Compound & Space group & Theory & Result \\
\hline
AgSb & Cmcm, No. 63 & r2SCAN+rVV10 & interband ε2 (0.5 eV) 96; interband ε2 (0.75 eV) 46; interband ε2 (1 eV) 32; interband ε2 (1.25 eV) 23; interband ε2 (1.5 eV) 17; interband ε2 (2 eV) 17 \\
SrPt$_2$GeSi & P4/nmm, No. 129 & r²SCAN & interband ε2 (3 eV) 7.8; interband ε2 (5 eV) 6.1 \\
La4Ni3Cu & Pmm2 & r²SCAN & interband ε2 (3 eV) 13; interband ε2 (5 eV) 5.7 \\
Y$_3$Pd$_3$Ga$_8$ & Immm, No. 71 & r²SCAN & interband ε2 (0.5 eV) 49; interband ε2 (0.75 eV) 26; interband ε2 (1 eV) 31; interband ε2 (1.25 eV) 33; interband ε2 (1.5 eV) 35; interband ε2 (2 eV) 29 \\
Ca$_3$PdGa$_3$Si$_2$ & P$\bar{6}$2m, No. 189 & r²SCAN & interband ε2 (3 eV) 13; interband ε2 (5 eV) 6.8 \\
Sc2Rh2Ga3Al & Cm & r²SCAN & interband ε2 (0.5 eV) 55; interband ε2 (0.75 eV) 43; interband ε2 (1 eV) 26; interband ε2 (1.25 eV) 19; interband ε2 (1.5 eV) 21; interband ε2 (2 eV) 15 \\
Ag$_5$Br$_4$F$_2$ & C2/m, No. 12 & r2SCAN+rVV10 & interband ε2 (0.5 eV) 10; interband ε2 (0.75 eV) 5.4; interband ε2 (1 eV) 2.0; interband ε2 (1.25 eV) 1.2; interband ε2 (1.5 eV) 0.96; interband ε2 (2 eV) 0.39 \\
TiRhPdAu & Pmmm, No. 47 & r²SCAN & interband ε2 (0.5 eV) 12; interband ε2 (0.75 eV) 18; interband ε2 (1 eV) 27; interband ε2 (1.25 eV) 40; interband ε2 (1.5 eV) 51; interband ε2 (2 eV) 51 \\
Ni$_5$Zn$_2$As & I4/mmm, No. 139 & r²SCAN & interband ε2 (0.5 eV) 53; interband ε2 (0.75 eV) 50; interband ε2 (1 eV) 46; interband ε2 (1.25 eV) 44; interband ε2 (1.5 eV) 34; interband ε2 (2 eV) 17 \\
Cu4Au4Ga & I4/mmm & r²SCAN & interband ε2 (3 eV) 7.7; interband ε2 (5 eV) 5.3 \\
YRh$_4$CuSn$_2$ & R$\bar{3}$m, No. 166 & r²SCAN & interband ε2 (3 eV) 16; interband ε2 (5 eV) 7.3 \\
LaY$_4$As$_5$ & C2/m, No. 12 & r2SCAN+rVV10 & interband ε2 (0.5 eV) 0.44; interband ε2 (0.75 eV) 2.7; interband ε2 (1 eV) 9.3; interband ε2 (1.25 eV) 10; interband ε2 (1.5 eV) 11; interband ε2 (2 eV) 9.8 \\